DFT results

With PBEsol, we obtain for the (100) facet of ordered Ga0.8Al0.2P0.2Sb0.8 (Imm2) (4.2-Å-thick slab) an electron affinity of 4.3 eV.
Calculations on KLi2AcBi2 (P-3m1) with PET-OMat-S (machine-learned potential) yield a lowest ω_opt(Γ) (< 0 if imaginary) of 57.95 cm⁻¹.